Simulation summary

crystal, symmetry, theory, remark, formation energy [eV per atom]
In4B2Sb3As3, No. 115, r2SCAN, -, 0.10
CsPbBr3 (cesium lead tribromide), No. 167, WC, doubtful: it includes the strain energy of another functional's geometry, -1.40